Simulation summary

reaction H2* + Cl* → HCl* + H* on Al/Cu-terminated η2-CuAl(001) (axes b < c < a) by rev-vdW-DF2 → H–H separation in the transition state of the bond undergoing scission 3.10 Å, TS H···Cl distance (bond formation) 1.30 Å, rigid-slab imaginary frequency at the first-order saddle point, given as a positive number 128 cm⁻¹, net adsorbate charge at the transition state from Bader analysis -0.58 e, zero-point energy correction to the forward activation energy 0.02 eV
reaction H2* → 2 H* on Si-terminated PtSi(011) (axes b < a < c) precovered with 12.7 Pt per nm², 1.58 nm² surface supercell by rev-vdW-DF2 (remark: the layer has a lower arrangement that the search missed; the surface itself rearranges; counts from the reactant's rearranged layer; the layer is metastable) → H–H separation in the transition state of the bond undergoing scission 1.12 Å, rigid-slab imaginary frequency at the first-order saddle point, given as a positive number 665 cm⁻¹, net adsorbate charge at the transition state from Bader analysis 0.08 e, zero-point energy correction to the forward activation energy -0.05 eV